DFT results

According to ωB97M-V/SMD//B3LYP-D4, the first transition state in the aqueous oxidation of the Si-Si bond of SiH2(OH)-Si(SiH3)2GeH3 (a cluster model of SiGe) by H2O2 (3 further explicit waters, etchant at 1 mol/L, multistep oxidation; at this point: Si-O forms and H transfer) has a Si-Si WBO (bond to leaving group) of 0.89, an IAO charge on the central Si atom of 0.92 e, an IAO partial charge of the leaving silicon atom of -0.19 e and a Wiberg bond index (WBI) for the incipient Si–O bond of 0.33.

According to ωB97M-V/SMD//B3LYP-D4, the second transition state in the aqueous oxidation of the Si-Si bond of Si(SiH3)2(OH)-SiH3 (a cluster model of silicon) by H2O2 with HCl (3 further explicit waters, etchant at 1 mol/L, its parts already together, multistep oxidation; at this point: Si-O forms, Si-Si breaks, O-O breaks and 2 H transfers) has a Si-Si WBO (bond to leaving group) of 0.69, an IAO charge on the central Si atom of 0.71 e and an IAO partial charge of the leaving silicon atom of 0.29 e.

At the ωB97M-V/SMD//B3LYP-D4 level, the first transition state in the aqueous cleavage of the Si-Si bond of SiF-Si across the dimer of a nine-atom cage cut from Si(100) and capped with H (a cluster model of silicon) by HF (3 further explicit waters, etchant at 1 mol/L, associative path; at this point: Si-F forms and H transfer) shows a Si-Si WBO (bond to leaving group) of 0.93, an IAO charge on the central Si atom of 0.71 e, an IAO partial charge of the leaving silicon atom of 0.01 e and a Wiberg bond index (WBI) for the incipient Si–F bond of 0.20.

According to ωB97M-V/SMD//B3LYP-D4, the second transition state in the aqueous cleavage of the Si-Si bond of SiH(SiH3)(OH)-SiH3 (a cluster model of silicon) by HF (3 further explicit waters, etchant at 1 mol/L, associative path; at this point: Si-Si breaks and 2 H transfers) has a Si-Si WBO (bond to leaving group) of 0.13, an IAO charge on the central Si atom of 1.24 e and an IAO partial charge of the leaving silicon atom of -0.26 e.

At the ωB97M-V/SMD//B3LYP-D4 level, the intermediate in the aqueous oxidation of the Si-Si bond of SiH2-SiH2 in the ring SiH2(SiH2)3 (a cluster model of amorphous silicon) by peracetic acid (3 further explicit waters, etchant at 1 mol/L, multistep oxidation; at this point: with the bond whole) shows a Si-Si WBO (bond to leaving group) of 0.90, an IAO charge on the central Si atom of 0.14 e and an IAO partial charge of the leaving silicon atom of 0.48 e.

According to ωB97M-V/SMD//B3LYP-D4, the first transition state in the aqueous cleavage of the Si-Si bond of SiH-Si under the dimer of a nine-atom cage cut from Si(100) and capped with H (a cluster model of silicon) by water (3 further explicit waters, in pure water, direct path with no adduct; at this point: Si-O forms, Si-Si breaks and 2 H transfers) has a Si-Si WBO (bond to leaving group) of 0.23, an IAO charge on the central Si atom of 0.60 e, an IAO partial charge of the leaving silicon atom of -0.29 e and a Wiberg bond index (WBI) for the incipient Si–O bond of 0.60.

At the ωB97M-V/SMD//B3LYP-D4 level, the first intermediate in the aqueous cleavage of the Si-Si bond of SiH(SiH3)(OH)-SiH3 (a cluster model of silicon) by HF2⁻ (3 further explicit waters, etchant at 1 mol/L, associative path; at this point: adduct) shows a Si-Si WBO (bond to leaving group) of 0.95, an IAO charge on the central Si atom of 0.73 e, an IAO partial charge of the leaving silicon atom of 0.32 e and a Wiberg bond index (WBI) for the new Si-F bond of 0.34.

At the ωB97M-V/SMD//B3LYP-D4 level, the second transition state in the aqueous oxidation of the Si-Si bond of Si(SiH3)2F-SiH3 (a cluster model of silicon) by H2O2 (3 further explicit waters, etchant at 1 mol/L, multistep oxidation; at this point: Si-O forms, Si-Si breaks, O-O breaks and H transfer) shows a Si-Si WBO (bond to leaving group) of 0.73, an IAO charge on the central Si atom of 0.74 e and an IAO partial charge of the leaving silicon atom of 0.27 e.

According to ωB97M-V/SMD//B3LYP-D4, the first transition state in the aqueous oxidation of the Si-Si bond of SiH2(OH)-SiH2BH3⁻ (a cluster model of boron-doped silicon) by HO2⁻ (3 further explicit waters, etchant at 1 mol/L, multistep oxidation; at this point: Si-O forms) (remark: continuum solvation is poor at so high a charge) has a Si-Si WBO (bond to leaving group) of 0.96, an IAO charge on the central Si atom of 0.82 e, an IAO partial charge of the leaving silicon atom of 0.29 e and a Wiberg bond index (WBI) for the incipient Si–O bond of 0.21.

According to ωB97M-V/SMD//B3LYP-D4, the second transition state in the aqueous cleavage of the Si-Si bond of Si(OH)3-SiH3 (a cluster model of silicon) by water (helped by ethylenediamine) (3 further explicit waters, etchant at 1 mol/L, associative path; at this point: Si-Si breaks) has a Si-Si WBO (bond to leaving group) of 0.40, an IAO charge on the central Si atom of 1.78 e and an IAO partial charge of the leaving silicon atom of -0.17 e.

According to ωB97M-V/SMD//B3LYP-D4, the second transition state in the aqueous oxidation of the Si-Si bond of Si(OH)3-SiH3 (a cluster model of silicon) by HO2⁻ (1 further explicit water, etchant at 1 mol/L, multistep oxidation; at this point: Si-O forms, Si-Si breaks, O-O breaks and H transfer) has a Si-Si WBO (bond to leaving group) of 0.61, an IAO charge on the central Si atom of 1.64 e and an IAO partial charge of the leaving silicon atom of 0.27 e.

According to ωB97M-V/SMD//B3LYP-D4, the second transition state in the aqueous cleavage of the Si-Si bond of SiH2(OH)-SiH2CH3 (a cluster model of carbon-doped silicon) by HF2⁻ (3 further explicit waters, etchant at 1 mol/L, associative path; at this point: Si-Si breaks and 2 H transfers) has a Si-Si WBO (bond to leaving group) of 0.25, an IAO charge on the central Si atom of 1.35 e and an IAO partial charge of the leaving silicon atom of 0.05 e.

At the ωB97M-V/SMD//B3LYP-D4 level, the second transition state in the aqueous cleavage of the Si-Si bond of SiHF2-SiH3 (a cluster model of silicon) by water (3 further explicit waters, in pure water, associative path; at this point: Si-Si breaks and 3 H transfers) shows a Si-Si WBO (bond to leaving group) of 0.26, an IAO charge on the central Si atom of 1.70 e and an IAO partial charge of the leaving silicon atom of -0.23 e.

At the ωB97M-V/SMD//B3LYP-D4 level, the second transition state in the aqueous cleavage of the Si-Si bond of Si(OH)3-SiH3 (a cluster model of silicon) by water (2 further explicit waters, in pure water, associative path; at this point: H transfer) shows a Si-Si WBO (bond to leaving group) of 0.85, an IAO charge on the central Si atom of 1.54 e and an IAO partial charge of the leaving silicon atom of 0.24 e.

At the ωB97M-V/SMD//B3LYP-D4 level, the intermediate in the aqueous cleavage of the Si-Si bond of Si(SiH3)(CH3)(OH)-SiH3 (a cluster model of silicon with carbon) by HF (3 further explicit waters, etchant at 1 mol/L, associative path; at this point: adduct) shows a Si-Si WBO (bond to leaving group) of 0.76, an IAO charge on the central Si atom of 1.11 e, an IAO partial charge of the leaving silicon atom of 0.12 e and a Wiberg bond index (WBI) for the new Si-F bond of 0.36.

According to ωB97M-V/SMD//B3LYP-D4, the second transition state in the aqueous cleavage of the Si-Si bond of SiH2F-SiH3 (a cluster model of silicon) by water (3 further explicit waters, in pure water, associative path; at this point: Si-Si breaks) (remark: the vibrations don't confirm a saddle) has a Si-Si WBO (bond to leaving group) of 0.14, an IAO charge on the central Si atom of 1.42 e and an IAO partial charge of the leaving silicon atom of -0.27 e.